Computed values

compound  space group  system  method  remark  result
rhombohedral thallium hexafluorophosphate  R3̄m  -  DFT-PBEsol  -  relative permittivity εr (electronic contribution, averaged over directions) 2.271; directionally averaged long-wavelength refractive index 1.507; ne − no 0.039; min. optical phonon freq. at Γ (imag. as negative) 13.35 cm⁻¹
Mg2CdZnS4  Amm2  -  r2SCAN+D3(BJ)-ATM  -  relative permittivity εr (electronic contribution, averaged over directions) 4.541; directionally averaged long-wavelength refractive index 2.131
rhombohedral CdO₆Sn₂Zn  R3  -  r2SCAN+D3(BJ)  -  relative permittivity εr (electronic contribution, averaged over directions) 4.417; directionally averaged long-wavelength refractive index 2.102
trigonal BeCd₃S₃Se  P3m1  at 1 GPa  DFT-PBEsol  doubtful  relative permittivity εr (electronic contribution, averaged over directions) 6.394; directionally averaged long-wavelength refractive index 2.529